{"formula": "SiO₂/Si(001) stack (structure 2)", "case": "Si atom (bonded to 1 O at 1.65 Å and 3 Si at 2.32 to 2.41 Å; 4.0 Å from the defect's centre; 2.7 Å into the Si from the interface) at a regular Si-Si bond with added H (charge -1; 1.6 Å into the Si from the interface) in a stack", "xc": "r2SCAN ΔSCF on HSE06 geometries", "remark": "atoms' shifts narrowly missed their lab check; one small model of the interface; the frozen core made Si's shifts 12% too large in test molecules", "ΔBE(Si 2p) vs. the interior mean of defect-free Si [eV]": 0.40}
{"formula": "monoclinic HfO2", "sg": "P21/c", "case": "Sc on Hf's site next to Si on Hf's site, charge -1, C1 symmetry, local vibrational mode: the highest of 2, mainly a stretch of O-Si", "xc": "r2SCAN", "mode kinetic energy fraction on O at 1.63 Å from the defect's Si": 0.74, "mode kinetic energy fraction on the defect Si": 0.18, "mode kinetic energy fraction on O at 1.70 Å from the defect's Si": 0.03}
{"formula": "gaseous CrBr", "case": "name: chromium monobromide", "xc": "r2SCAN-D4//ωB97X-D3(BJ)", "remark": "not checked against measurements", "EA_vert [eV]": 1.21}
{"formula": "α-AlF₃(11-20)", "case": "ligand transfer F* + Al(CH3)3 → CH3* + AlF(CH3)2, which hands CH3 to a top Al atom (originally bonded to 5 F), lateral cell area of 1.39 nm²", "xc": "rev-vdW-DF2//r2SCAN+rVV10", "remark": "r2SCAN+rVV10 missed its lab check on barriers; a higher saddle may lie on the way", "activation energy E_a, referenced to the adsorbed state [eV]": 0.21, "transition-state energy vs. reactants at infinite separation [eV]": -1.50, "energy barrier of the back reaction from the adsorbed products [eV]": 0.41, "effective activation energy E_a,eff (largest uphill climb from any state to a later one, desorption included) [eV]": 1.56}
{"formula": "SiI2CH3 adsorbed on Cu(111)", "xc": "rev-vdW-DF2", "remark": "some starts fell apart, so it may be short-lived", "sum of net atomic Bader charges over the adsorbate [e]": -0.24, "ΔWF on adsorption, 0.9 nm² per adsorbate [eV]": -0.48, "highest harmonic vibrational frequency of the adsorbate [1/cm]": 2991}
{"formula": "SiO₂", "sg": "No. 152", "case": "α-quartz type, equibiaxial tensile strain in the (11-20) plane, relaxed along the plane normal", "xc": "PBEsol", "average in-plane true stress at 0.8% biaxial strain [GPa]": 0.71, "average in-plane true stress at 2% biaxial strain [GPa]": 1.76, "average in-plane true stress at 3% biaxial strain [GPa]": 2.66, "average in-plane true stress at 4% biaxial strain [GPa]": 3.56, "average in-plane true stress at 4.5% biaxial strain [GPa]": 4.13, "average in-plane true stress at 5% biaxial strain [GPa]": 5.04}
{"formula": "monoanion [Zr(H₃SiO₄)(OH)₄(H₂O)]⁻ in water solution", "case": "distorted octahedral, singlet, ligand bound by 1 O, protonated at O ×3; ligand, in any protonation state: silicate", "xc": "ωB97M-V/SMD//B3LYP-D4 with no outer waters", "Zr partial atomic charge (IAO) [e]": 1.68, "H₃SiO₄ ligand charge (IAO) [e]": -0.75, "average OH ligand charge (IAO) [e]": -0.52, "IAO fragment charge of coordinated H2O [e]": 0.16, "partial charge on the most positive H atom from intrinsic atomic orbital analysis [e]": 0.430}
{"formula": "a-InGaZnO₄ obtained at a quenching rate of 3 K ps⁻¹", "case": "O atom (bonded to 2 In and 2 Ga at 1.91 to 2.22 Å), defect-free, melt-quenched sample 3", "xc": "r2SCAN with semicore states", "remark": "such values missed their lab check; a learned potential made the glass; the sign means little, as η is near 1", "¹⁷O C_Q [MHz]": -3.01}